First-principles data

reaction Mo(CH2CHCH2)Cp(CO)2* → Mo(CH2CHCH2)Cp(CO)* + CO* on Mo(110) precovered with 11.4 H per nm², A = 1.75 nm²
functional: harmonic transition-state theory on rev-vdW-DF2
remark: this method missed its lab check on clean surfaces' barriers; no saddle, as the path falls straight to the products; may be too fast, as any rise to the separated fragments isn't counted
common logarithm of the reaction probability per surface collision from the gas phase at 300 °C, layer blocking not included: 0.0

reaction Ru(cymene)(chd)* → Ru(cyclo[C(CH(CH3)2)CHCHC(CH2)CHCH])(chd)* + H* on Ru(0001) precovered with 0.6 cymene per nm², 1.59 nm² cell, chd: 1,3-cyclohexadiene, cymene: p-cymene
functional: harmonic transition-state theory on r²SCAN+rVV10//rev-vdW-DF2
remark: the same calculation in rev-vdW-DF2 missed its lab check on clean surfaces' barriers; any barrier to entering the layer is left out; may be too fast, as any rise to the separated fragments isn't counted
common logarithm of the reaction probability per surface collision from the gas phase at 300 °C, layer blocking not included: 0.0